ZrSnPt2Se8 (C2/m); LDA (remark: doubtful: it includes the strain energy of another functional's geometry); formation enthalpy -0.58 eV/atom
La2PdNiPb2 (P-6m2); HSE06; formation enthalpy -0.67 eV/atom
Y5AgSe8 (I-4, no. 82); HSE06; formation enthalpy -1.90 eV/atom
CaCuBi (Pnma, no. 62); BLYP (remark: doubtful: it includes the strain energy of another functional's geometry); formation enthalpy -0.46 eV/atom
InAl2C (P6_3/mmc, no. 194); r2SCAN; formation enthalpy -0.06 eV/atom
Fe3Pt4Al (Pmmm); LDA; formation enthalpy -0.38 eV/atom
ZnGaSnAs3 (Imm2, no. 44); optB86b-vdW (remark: doubtful: it includes the strain energy of another functional's geometry); formation enthalpy -0.17 eV/atom
Hf2Ti4PtSb (Pm, no. 6); PBEsol; formation enthalpy -0.51 eV/atom
CrPt (P4/mmm, no. 123); SOGGA; formation enthalpy -0.22 eV/atom
Ca4ZnPb2 (R-3m, no. 166); PET-MAD-S 1.6 (machine-learned potential); formation enthalpy -0.58 eV/atom
Sr2Mn4PbSi3 (Amm2, no. 38); HSE06 (remark: doubtful: it includes the strain energy of another functional's geometry); formation enthalpy -0.01 eV/atom
A15 Nb3Pt (Pm-3n); PBEsol; formation enthalpy -0.43 eV/atom
carbon dioxide (P4_2/mnm, no. 136), initial space group P42/mnm; r2SCAN (remark: doubtful: it includes the strain energy of another functional's geometry); formation enthalpy -1.35 eV/atom
Ti4FeCu3 (P4/mmm); r2SCAN (remark: doubtful); formation enthalpy -0.12 eV/atom
Sn8GeSi7 (P-4, no. 81); r2SCAN; formation enthalpy 0.13 eV/atom
K3RbHgP2 (R3m, no. 160); PET-MAD-S 1.6 (machine-learned potential); formation enthalpy -0.49 eV/atom